Calculated properties

r²SCAN run on tetragonal ZrCu4 in I4/m finished: field gradient Vzz (Zr) = -6.66 ×10²¹ V/m², field gradient's asymmetry (Zr) = 0.00, quadrupole coupling size (Zr) = 28.4 MHz, highest NQR line (Zr) = 8.51 MHz, field gradient Vzz (Cu) = -2.07 ×10²¹ V/m², field gradient's asymmetry (Cu) = 0.47